Calculated properties

With r²SCAN+rVV10, we obtain for BeZnTe2 (Pmn2_1) an electron mass (along b) of 0.20 m_e, an electron mass (along a) of 0.42 m_e and an electron mass (along c) of 2.5 m_e.

Calculations on GaKH2 (Cmcm) with r²SCAN yield an elastic constant (C44) of 10.9 GPa, an elastic constant (C55) of 23.4 GPa and an elastic constant (C66) of 4.4 GPa.

With r²SCAN+rVV10, we obtain for ordered Sn0.75Ge0.25Se (Pm) an electrons per atom (filled shells, Sn 5s) of 1.8, a band centre from the valence band top (filled shells, Sn 5s) of -5.92 eV, an electrons per atom (filled shells, Sn 5p) of 1.9, an electrons per atom (filled shells, Ge 4s) of 1.8, a band centre from the valence band top (filled shells, Ge 4s) of -7.17 eV and an electrons per atom (filled shells, Ge 4p) of 2.0.

Calculations on Cd2PbBr6 (C2/m) with r²SCAN+rVV10 yield an electron mass within layers of 0.50 m_e, an electron density of states mass of 0.55 m_e, an effective density of conduction states at 300 K of 1e+19 per cm³, a distance to the next conduction band of 0.55 eV, a hole mass of 1.5 m_e and a hole mass within layers of 1.8 m_e.

With r²SCAN shifted to the HSE06 gap, we obtain for Ru2As3P (Pm) a calculated onset above band gap of 0.70 eV, an onset of direct absorption at 10 per μm of 1.92 eV, a direct absorption at 589 nm of 22 per μm and an efficiency of an ideal solar cell 0.5 μm thick by direct absorption of 13.5 %.

Calculations on NaSbTeO6 (P-31c) with HSE06 yield a calculated band gap of 4.41 eV.

Calculations on Zr5RuCu4 (P4/mmm) with r²SCAN yield a unscreened plasma energy of free electrons of 3.62 eV, a least unscreened plasma energy over polarisations of 2.21 eV, a lowest plasmon of 13.87 eV, a plasmonic quality −ε1/ε2 at 633 nm of 0.10, a sunlight absorbed by an opaque piece of 42 % and a daylight through a 10 nm film of 29 %.

With r²SCAN+U, we obtain for MgCrP2O7 (P21/c) an electron density of states mass of 13 m_e, an effective density of conduction states at 300 K of 1.1e+21 per cm³, a distance to the next conduction band of its spin of 0.00 eV, a hole mass of 18 m_e, a hole density of states mass of 17 m_e and an effective density of valence states at 300 K of 1.8e+21 per cm³.

Calculations on NpCa3Na2O6 (C2/m) with r²SCAN yield a mean electron mass of 41.00 m_e.

With r²SCAN, we obtain for Cu7Co (Fm-3m) an energy of formation of 0.07 eV/atom.

With r²SCAN shifted to the HSE06 gap, we obtain for Sr2RhSbO6 (P21/c) a refractive index at long wavelengths of 2.30, an electronic permittivity of 5.28, a refractive index at 589 nm of 2.58, a birefringence at long wavelengths of 0.029, a birefringence at 589 nm of 0.045 and an onset of direct absorption at 1 per μm of 2.28 eV.

With r²SCAN, we obtain for Zn2Pd3Hf2 (C2/m) an interband ε2 (3 eV) of 8.2 and an interband ε2 (5 eV) of 14.

Calculations on RbMgScSe3 (P21/m) with r²SCAN+rVV10 shifted to the HSE06 gap yield a refractive index at 589 nm (at 35° from a) of 2.25, a refractive index at 589 nm (at 55° from c) of 2.44 and a refractive index at 589 nm (along b) of 2.45.

With r²SCAN, we obtain for AlMgCa2 (P4/mmm) a plasma frequency of 4.14 eV, a rms Fermi velocity of 5.81 ×10⁵ m/s, a resistivity times mean free path of 18.4 ×10⁻¹⁶ Ω m², a lowest plasma frequency of 3.34 eV, a highest plasma frequency of 5.39 eV and a resistivity times mean free path along best axis of 12.7 ×10⁻¹⁶ Ω m².

With r²SCAN, we obtain for Ni4Co (I4/m) a nearest neighbours (Ni–Ni) of 2.44 Å and a nearest neighbours (Co–Ni) of 2.45 Å.

Calculations on K5FrF6 (C2/m) with r²SCAN yield a field gradient Vzz (Fr) of 4.84 ×10²¹ V/m² and a field gradient's asymmetry (Fr) of 0.51.

Calculations on In6IrSr (Pmma) with r²SCAN yield a states at the Fermi level of 0.26 per eV per atom.

With r²SCAN, we obtain for Cu4La3Si4 (Immm) a bulk modulus of 97 GPa.

With r²SCAN, we obtain for RuNb2Ta2 (I4/mmm) an elastic constant (C11) of 347 GPa, an elastic constant (C12) of 174 GPa, an elastic constant (C13) of 147 GPa, an elastic constant (C33) of 345 GPa, an elastic constant (C44) of 77.9 GPa and an elastic constant (C66) of 72.2 GPa.

Calculations on Sc5O6 (C2/m) with r²SCAN yield a states at the Fermi level per eV per atom of its element (Sc 3d) of 0.70 and a states at the Fermi level per eV per atom of its element (O 2p) of 0.058.

With r²SCAN, we obtain for AlIn2Sc (P4/mmm) a nearest neighbours (In–In) of 3.08 Å and a nearest neighbours (Sc–Al) of 3.08 Å.

With r²SCAN, we obtain for Mo7Nb3 (C2/m) an energy of formation of -0.10 eV/atom.

With r²SCAN, we obtain for AlPtMg (P-62m) a mean Bader charge (Mg) of 1.62 e, a mean Bader charge (Pt) of -3.43 e and a mean Bader charge (Al) of 1.81 e.

With r²SCAN+rVV10, we obtain for La6CP2S3 (C2/m) a nearest neighbours (La–C) of 2.74 Å, a nearest neighbours (La–P) of 2.93 Å and a nearest neighbours (La–S) of 2.94 Å.